DFT results

Ba2CaWO6 (space group Fm-3m), (110) face, 8.9-Å-thick slab by r²SCAN => surface energy 1.12 J/m2
MnCo3Al4 (space group P4/mmm), (110) face, 6.0-Å-thick slab by WC => work function 4.69 eV